First-principles data

When the reaction Ga-O + NH3 → Ga-NH2 + H-O of one molecule with one Ga-O bond in amorphous Ga2O3 (at one 1.78 Å bond picked for a low transition state, with the attacked Ga bonded to 4 O, and the leaving O to 2 Ga at an angle of 140° to the bond) is calculated with PBE0-D3(BJ) on r2SCAN+rVV10 geometries (remark: not checked against measurements; a learned potential made the glass; other bonds change too; the search is unsure in glasses with a metal), the pre-reaction complex (PRC) formation energy from the free gas molecule and the empty glass host is -0.13 eV.
We ran harmonic transition-state theory on rev-vdW-DF2 on the reaction acac* → CH3C(CH)O* + CH3CO* on Al-terminated NiAl(100) (acac: acetylacetonate) (remark: this method missed its lab check on barriers; the barrier may be too low, as DFT didn't follow the whole path) and found that its log10 of the forward rate constant in s⁻¹ at 200 °C is 9.3, its log10 of the forward rate constant in s⁻¹ at 300 °C is 10.2, its log10 of the forward rate constant in s⁻¹ at 400 °C is 10.8 and its log10 kb (s⁻¹ per site, unit coverages) at 300 °C is 4.2.
When initially unpassivated rhodium (111) surface with oxygen adsorbed to an areal density of 4.0 atoms/nm² (surface area of 0.75 nm² per cell) is calculated with r2SCAN+rVV10 (remark: r2SCAN+rVV10's magnetism here may be an artefact), the mean Bader charge before modification of surface Rh bonded to 1 O of the added atoms is -0.05 e, the final-state mean Bader charge of surface rhodium bonded to 1 added O is 0.23 e, the avg. Rh-Rh back bond length, surface before modification, intact bonds, surface Rh with 1 added O is 2.668 Å and the average length of the unbroken Rh–Rh back bonds after surface modification, for surface Rh atoms with 1 added O attached is 2.692 Å.
When MoOCl₃ adsorbed on Mo(110) with an Cl precoverage of 8.0 nm⁻² (in-plane cell area 1.12 nm²) is calculated with r2SCAN+rVV10//rev-vdW-DF2 (remark: the same calculation in rev-vdW-DF2 missed its lab check on clean surfaces; the layer rearranges into a higher form than its reference, and a lower one may exist; an adsorbed state may be short-lived; it may split as it lands), the shift in adsorption energy vs. the clean surface (positive if weaker) is 4.78 eV.
When an O atom (bonded to 4 In at 2.07 to 2.26 Å) in a-InZnO (In:Zn = 1:1) (non-defective cell, melt-quench realization 5) is calculated with HSE06 on r2SCAN geometries (remark: such values missed their lab check; a learned potential made the glass), the ¹⁷O QCC (C_Q) is -1.61 MHz.
We ran BEEF-vdW on rescaled rev-vdW-DF2 geometries on the Sc_Ta defect 1.2 Å beneath the Si-terminated (101̄2) surface of TaSi₂ (remark: the same calculation in rev-vdW-DF2 missed its lab check on pure metals) and found that its energy to replace one tantalum atom with scandium using the elemental solids as reservoirs is -0.41 eV and its segregation energy E_seg with respect to the same type of site at a depth of 4.2 Å (negative if this site is favoured) is -0.90 eV.
We ran rev-vdW-DF2//r2SCAN+rVV10 on the reaction H2O(g) → O(surface) + H2(g) on NiSi(010) (Pnma, b < a and b < c) with 21.3 O atoms per nm² adsorbed on the clean surface (surface area of 1.13 nm² per cell) (remark: not checked against measurements; a rebuilt layer, which a real surface needn't reach; the starting surface has a lower form) and found that its mean reaction energy between zero coverage and this coverage is -1.41 eV.
We ran HSE06 on Hf adsorbed on free-standing monolayer 1T-HfS₂ (remark: such values missed their lab check) and found that its (+/2+) level relative to the valence band maximum is 1.09 eV, its (+/2+) level's depth below the conduction band minimum is 1.09 eV, its (+2/+1) charge transition level relative to the vacuum level is -5.97 eV, its (0/+) level relative to the valence band maximum is 1.45 eV, its (0/+) level's depth below the conduction band minimum is 0.73 eV and its (+1/0) charge transition level relative to the vacuum level is -5.60 eV.
When the elementary step cyclo[CH(SiI)CHCHCHCH]* → (Cp)* + SiI* on Si/Ti-terminated (131) C54-TiSi₂ in the a < b < c axis convention is calculated with rev-vdW-DF2 (remark: not checked against measurements), the reaction energy at infinite separation of the adsorbed species is -1.35 eV.
When C diffusion along the [11̄00] symmetric tilt boundary with a (112̄2) boundary plane in hcp Ru is calculated with PBEsol (remark: the same calculation in r2SCAN missed its lab check), the energy barrier for interstitial carbon migration parallel to [11̄00] is 2.06 eV and the energy barrier for interstitial carbon migration parallel to [112̄3̄] is 1.81 eV.
When Ag incorporated on the Hf sublattice in m-hafnium(IV) oxide (charge 0, spin 1/2, about C1 symmetry, nucleus: O with 3 Hf at 2.06 to 2.16 Å and 1 O at 2.36 Å, 2.36 Å from the atom with the most spin) is calculated with HSE06, the principal component of A(¹⁷O) with the smallest absolute value is -4.58 MHz, the ¹⁷O HFC principal value Aii (second largest in magnitude) is -5.30 MHz, the principal component of A(¹⁷O) with the largest absolute value is -95.5 MHz and the core spin-polarisation contribution to A_iso(¹⁷O) is 25.5 MHz.
We ran RPBE//r2SCAN+rVV10 on the etch step (*Si)2(*SiH)Si(OH) + OH(g) → Si-O-Si, with the radical bridging the two atoms whose bond has parted (OH• breaking the Si-Si back bond) on (2×1) Si(100) with H on every dimer atom, one each (surface area of 1.18 nm² per cell) (remark: not checked against measurements) and found that its reaction energy from the separated reactants to the product is -1.83 eV.
When the gas-phase reaction Hf(MeCp)2(CH3)2 + cyclo[CH2SiH2CH2SiH2] → Hf(CH2SiH2CH2SiH2(cyclo[CHCHCHCHC(CH3)]))(MeCp)(CH3)2 (second reactant: a molecular model of a carbosilane ring of two Si; surface modeled: a low-k organosilicate) is calculated with PW6B95-D3(BJ)//ωB97X-D3(BJ) (remark: not checked against measurements; another of the model's groups binds in the highest saddle, which may lie too low; part of the path wasn't followed, so the barrier may be higher), the activation enthalpy at 298 K relative to the separated reactants on the singlet surface is 194.2 kJ/mol.
When Co incorporated on the Ge sublattice in rutile germanium(IV) oxide (charge -2, spin 3/2, about D2h symmetry, nucleus: O with 3 Ge at 1.86 to 1.90 Å, 4.38 Å from the atom with the most spin, mean of 2 alike) is calculated with r2SCAN on HSE06 geometries (remark: in a test radical the isotropic part was over 25% off the all-electron value), the a_iso(¹⁷O) is -4.04 MHz and the anisotropic ¹⁷O hyperfine coupling constant b (A∥ = a + 2b) is -0.26 MHz.
When an O vacancy near the SiO₂/polar-Al₀.₂₅Ga₀.₇₅N interfaces (1.4 Å deep in a-SiO₂ beyond interface no. 1 (metal-polar Al₀.₂₅Ga₀.₇₅N(0001)), 1 Ga and 2 Si around the site) is calculated with HSE06 (remark: one site in one model; includes a wider rearrangement of the stack; not converged with the cell's size; this method missed its lab check), the thermodynamic transition level ε(0/-2) relative to the valence band maximum of amorphous SiO₂ is 4.35 eV and the depth of the (0/-2) defect level below the conduction band edge of amorphous SiO₂ is 3.12 eV.
We ran r2SCAN on vacant O site near the boundary between non-crystalline Al₂O₃ and non-crystalline SiO₂ (within non-crystalline Al₂O₃, 1.2 Å from interface no. 2) (remark: one site in one model; one charge is only metastable; the glass itself may hold the carrier; the same calculation in HSE06 missed its lab check) and found that its thermodynamic transition level ε(-1/-2) relative to the valence band maximum of amorphous Al₂O₃ is 4.52 eV.
When an O atom (bonded to 3 Hf at 2.01 to 2.12 Å; 2.4 Å from the defect's centre; 3.2 Å into the monoclinic HfO2(001) from the electrode's outer plane) at interstitial H (0.9 Å outside the electrode's outer plane) in a stack of monoclinic HfO2(001) between TiN(111) electrodes is calculated with LAK ΔSCF on r2SCAN geometries (remark: atoms' shifts narrowly missed their lab check; one small model of the interface), the defect-induced shift in the O 1s binding energy of the same atom is 0.01 eV.
When interstitial hydrogen in amorphous indium aluminum zinc oxide (In:Al:Zn = 3:1:2) (sample #6 (154 atoms), Fermi level at the CBM, relative to ½H₂) is calculated with HSE06 (relaxed in HSE06) (remark: a learned potential made the glass; the activation energy is too high, to judge by measurements on In-Ga-Zn oxides), the sum of the lowest formation energy and the long-range migration barrier, charge +1 is 0.19 eV.
When an O atom (neighbours Zn at 1.94 Å (which has 4 O), Zn at 2.04 Å (4 O), Zn at 2.05 Å (5 O), In at 2.06 Å (5 O)) in a-InZnO (In:Zn = 1:5) (non-defective cell, melt-quench realization 4) is calculated with LAK ΔSCF on r2SCAN geometries (remark: not checked against measurements; a learned potential made the glass), the O 1s core-level shift (CLS) from the mean O binding energy in the pristine film is 0.05 eV.
We ran HSE06 on the Ge interstitial near the interface between HfO₂/SiO₂ and Si₀.₇₅Ge₀.₂₅(001) strained to Si (0.9 Å into the Si0.75Ge0.25 from interface 4, the lower (001) face of Si0.75Ge0.25 against SiO2, bonded to 3 O at charge +2, bonded to 2 Si at charge -1) (remark: one site in one model; shallow levels aren't counted) and found that its sole stable charge state within the Si₀.₇₅Ge₀.₂₅ band gap is 0.00 e.
We ran HSE06 on r2SCAN geometries on an O atom (neighbours In at 2.11 Å (which has 5 O), In at 2.23 Å (5 O), In at 2.30 Å (6 O), In at 2.31 Å (6 O); 2.41 Å from the defect) at interstitial H (charge -1; as H on metal; nearest metals In at 1.9 Å, In at 2.0 Å, In at 2.8 Å, Zn at 3.0 Å and In at 3.2 Å) in a-InZnO (In:Zn = 5:1) (remark: such values missed their lab check; a learned potential made the glass; usually not the lowest form at this charge; includes a lasting rearrangement of the glass) and found that its ¹⁷O QCC (C_Q) is -4.42 MHz and its η (EFG) is 0.41.
We ran HSE06 ΔSCF on r2SCAN+rVV10 geometries on a C atom (in C2H5; bonded to 3 H and C) of reacted GaEt3 (split into C4H10Ga (on As) and C2H5 (on Ga)) on bare GaAs(110) (coverage 0.74 per nm²) (remark: not checked against measurements; other products may be lower) and found that its shift in carbon 1s binding energy from that of carbon bonded to 3 H and one C in gaseous triethylgallium (TEG) is -1.08 eV.
When Zr incorporated on the Si sublattice paired with F incorporated on the O sublattice in alpha-quartz silicon(IV) oxide (P3₂21, trigonal) (charge 0, spin 1/2, about C1 symmetry, nucleus: Zr with 3 O at 1.92 to 1.95 Å and 1 F at 2.24 Å, part of the defect and with the most spin) is calculated with r2SCAN on HSE06 geometries (remark: hardly checked against measurements for such a metal; this charge is never the stable one; the orbital term is left out, and may be large; the isotropic part lacks core polarization; in a test radical the isotropic part was over 25% off the all-electron value), the axial hyperfine parameter b of ⁹¹Zr (defined by A∥ = a + 2b) is -13.8 MHz.
We ran ωB97X-D3(BJ) on the transition state of the gas-phase silylation Ni(Me-amd)2 + Si2H6 → Ni(Me-amd)(SiH3) + SiH3N(C(CH3)(NCH3))(CH3) (singlet path, step 2 of 2; Me-amd: N,N'-dimethylacetamidinate) (remark: spin-contaminated) and found that its magnitude of the imaginary vibrational frequency is 79 1/cm, its length of the extra nickel-silicon bond connecting the two reaction partners is 2.20 Å, its Mayer bond order of the extra nickel–silicon bond connecting the two reactant fragments is 0.73, its length of the extra nitrogen-silicon bond connecting the two reaction partners is 2.29 Å, its Mayer bond order of the extra nitrogen–silicon bond connecting the two reactant fragments is 0.28 and its net charge of the first reactant fragment from Hirshfeld population analysis is 0.12 e.